{"formula": "Fe3Pd3Pt2", "sg": "Pmmm", "xc": "r2SCAN", "sizes of spin moments (with spin-orbit coupling, Pd) [μB]": 0.36, "sizes of spin moments (with spin-orbit coupling, Pt) [μB]": 0.42, "net spin moment (with spin-orbit coupling) [μB per formula unit]": 11.63}
{"formula": "Zn3Ni4Sb2O12", "sg": "C2/c", "xc": "r²SCAN+U", "sizes of spin moments (with spin-orbit coupling, Ni) [μB]": 1.68}
{"formula": "VAt3", "sg": "P63/mcm", "xc": "r²SCAN+rVV10", "sizes of spin moments (with spin-orbit coupling, V) [μB]": 2.28, "net spin moment (with spin-orbit coupling) [μB per formula unit]": 2.29}
{"formula": "MoFeSb", "sg": "F-43m", "xc": "r2SCAN", "sizes of spin moments (with spin-orbit coupling, Mo) [μB]": 0.66, "net spin moment (with spin-orbit coupling) [μB per formula unit]": 0.93}
{"formula": "UNpMnFe", "sg": "F-43m", "xc": "r2SCAN", "sizes of spin moments (with spin-orbit coupling, U) [μB]": 1.53, "sizes of spin moments (with spin-orbit coupling, Np) [μB]": 2.99, "sizes of spin moments (with spin-orbit coupling, Mn) [μB]": 3.09, "sizes of spin moments (with spin-orbit coupling, Fe) [μB]": 2.49}
{"formula": "K2TlVCl6", "sg": "P-1", "xc": "r²SCAN+U+rVV10", "sizes of spin moments (with spin-orbit coupling, V) [μB]": 1.75}
{"formula": "Pd5Pt", "sg": "Cmmm", "xc": "r2SCAN", "sizes of spin moments (with spin-orbit coupling, Pd) [μB]": 0.32, "sizes of spin moments (with spin-orbit coupling, Pt) [μB]": 0.35, "net spin moment (with spin-orbit coupling) [μB per formula unit]": 1.83}
{"formula": "Rb2PtO2", "sg": "I4/mmm", "xc": "r2SCAN", "sizes of spin moments (with spin-orbit coupling, Pt) [μB]": 0.69, "sizes of spin moments (with spin-orbit coupling, O) [μB]": 0.43}
{"formula": "Cu3Co3Te2O16", "sg": "P1", "xc": "r²SCAN+U", "sizes of spin moments (with spin-orbit coupling, Co) [μB]": 0.11}
{"formula": "Fe2IrPt", "sg": "I4/mmm", "xc": "r2SCAN", "sizes of spin moments (with spin-orbit coupling, Fe) [μB]": 3.28}
{"formula": "TlSn2MoF8", "sg": "P-1", "xc": "r²SCAN+U", "sizes of spin moments (with spin-orbit coupling, Mo) [μB]": 1.76, "net spin moment (with spin-orbit coupling) [μB per formula unit]": 3.00}
{"formula": "Na2NpTiO6", "sg": "P4mm", "xc": "r2SCAN", "sizes of spin moments (with spin-orbit coupling, Np) [μB]": 0.91}
{"formula": "UPt2", "sg": "Cmcm", "xc": "r2SCAN", "sizes of spin moments (with spin-orbit coupling, U) [μB]": 1.66}
{"formula": "NaNiPu2S4", "sg": "Cmcm", "xc": "r2SCAN", "sizes of spin moments (with spin-orbit coupling, Ni) [μB]": 0.74, "sizes of spin moments (with spin-orbit coupling, Pu) [μB]": 4.43, "net spin moment (with spin-orbit coupling) [μB per formula unit]": 8.71}
{"formula": "Cs4VPo4", "sg": "P42/nmc", "xc": "r²SCAN+rVV10", "sizes of spin moments (with spin-orbit coupling, V) [μB]": 1.58}
{"formula": "Gd2W4O15", "sg": "P-1", "xc": "r2SCAN", "sizes of spin moments (with spin-orbit coupling, Gd) [μB]": 6.84}
{"formula": "MgCoSb", "sg": "P4/nmm", "xc": "r2SCAN", "sizes of spin moments (with spin-orbit coupling, Co) [μB]": 1.01}
{"formula": "MnIO2", "sg": "R-3m", "xc": "r²SCAN+U", "sizes of spin moments (with spin-orbit coupling, Mn) [μB]": 4.12}
{"formula": "Zr2Ti2BiAs", "sg": "I4mm", "xc": "r2SCAN", "sizes of spin moments (with spin-orbit coupling, Ti) [μB]": 0.34}
{"formula": "CrSbSe", "sg": "P21/c", "xc": "r2SCAN", "sizes of spin moments (with spin-orbit coupling, Cr) [μB]": 3.05}
{"formula": "CrPt4CuGa2", "sg": "P4/mmm", "xc": "r2SCAN", "sizes of spin moments (with spin-orbit coupling, Cr) [μB]": 3.34}
{"formula": "LiBiNiF6", "sg": "P42nm", "xc": "r²SCAN+U", "sizes of spin moments (with spin-orbit coupling, Ni) [μB]": 1.75}
{"formula": "FePdAgAu", "sg": "P4mm", "xc": "r2SCAN", "sizes of spin moments (with spin-orbit coupling, Fe) [μB]": 3.31, "sizes of spin moments (with spin-orbit coupling, Pd) [μB]": 0.27, "net spin moment (with spin-orbit coupling) [μB per formula unit]": 3.50}
{"formula": "TiAuIn", "sg": "P63/mmc", "xc": "r2SCAN", "sizes of spin moments (with spin-orbit coupling, Ti) [μB]": 1.22}